First-principles data

| formula | system | theory | remark | result |
|---|---|---|---|---|
| gas-phase ion-pair formation e⁻ + AlH2(hmds) → AlH2⁺ + hmds⁻ + e⁻ | hmds: bis(trimethylsilyl)amido | PBE0-D3(BJ)//ωB97X-D3(BJ) | not checked against measurements | thermochemical reaction threshold ΔE(0 K) 9.36 eV |
| gas-phase dissociative ionization e⁻ + Nb(NtBu) → Nb + NtBu⁺ (rearranged) + 2 e⁻ | - | CCSD(T)//ωB97X-D3(BJ) | not checked against measurements; some of this molecule's thresholds have a large triples correction | thermochemical reaction threshold ΔE(0 K) 11.68 eV |
| amorphous Si3N4 film surface with NH2 and NH site densities of 4.3 and 4.3 nm⁻², respectively | reaction N-H* + Hf(OiPr)4 → N-Hf(OiPr)3* + iPrOH (Hf(OiPr)4 = tetraisopropoxohafnium) at a full inhibitor layer of acetic acid (bound by AcOH + NH2* → C2H3O2* + NH3; 4.3 per nm²), 1.16 nm² surface unit cell, gas-phase pressure of 10 Pa | transition-state theory on rev-vdW-DF2//r2SCAN+rVV10 | not checked against measurements; crowded by its periodic images; its edge-sharing tetrahedra may be unusually reactive; one patch of a glass that a learned potential made; the slab has a lower form; with estimated vibrations | Arrhenius activation energy of the reaction from the adsorbed state at 250 °C 1.72 eV; log10 of the first-order rate constant for reaction of the adsorbed species, in s⁻¹, at 250 °C -3.5 |
| decomposition of adsorbed C2H5 to adsorbed CH3 and adsorbed CH2 on the Rh(211) surface | - | rev-vdW-DF2 | - | C–C distance at the transition state (breaking bond) 1.98 Å; ν_imag of the transition state (magnitude, slab frozen) 494 cm⁻¹; transition-state net Bader charge of the adsorbate -0.17 e; zero-point energy correction to the forward activation energy -0.08 eV |
| bare Cu(111) surface | reaction [C4H10N]* + Ru(EtCp)2 → EtCp* + [C4H10N]Ru(EtCp) (Ru(EtCp)2 = bis(ethylcyclopentadienyl)ruthenium) at a full inhibitor layer of butylamine (bound by BuNH2 → C4H10N* + ½ H2; 6.1 per nm²), 1.48 nm² surface unit cell, gas-phase pressure of 10 Pa | transition-state theory on optB88-vdW//r2SCAN+rVV10 | not checked against measurements; a surface atom is drawn up, over an unknown barrier; an inhibitor lifts off the surface, over an unknown barrier; from a constrained structure, not a true saddle; with estimated vibrations | log10 of the first-order rate constant for reaction of the adsorbed species, in s⁻¹, at 250 °C -37.7 |
| reaction Ir(EtCp)(cod)(g) + 15 NH3(g) → Ir(s) + 15 HCN(g) + 51/2 H2(g) | cod: 1,5-cyclooctadiene | r2SCAN+rVV10//rev-vdW-DF2 | this method missed its lab check, putting depositions too far uphill | electronic energy change of the reaction, ΔE 36.51 eV; ΔG_rxn (200 °C, each gas at 1 bar) 14.64 eV; ΔG_rxn (300 °C, each gas at 1 bar) 11.31 eV; ΔG_rxn (400 °C, each gas at 1 bar) 7.92 eV |
| 4H-SiC | V_Si-F_C associate, 4H polytype, charge +2, spin 3/2, on the hexagonal site of Si and the quasi-cubic site of C, about Cs symmetry, nucleus: Si with 4 C at 1.84 to 1.89 Å, 1.84 Å from the atom with the most spin | DD-PBE0 on HSE06 geometries | a state with opposed spins is lower; not HSE06's ground state; the isotropic part lacks core polarization | Si-29 contact hyperfine constant 10.9 MHz; ²⁹Si anisotropic HFCC A_aniso (A∥ = A_iso + 2A_aniso) 0.24 MHz |
| Al(C2H5)2Cl* → Al(C2H5)2* + Cl* on Al/Ir-terminated IrAl(110) | - | RPBE//rev-vdW-DF2 | - | transition-state energy relative to the adsorbed reactant 0.32 eV; saddle-point energy with respect to the gaseous reactant -0.45 eV |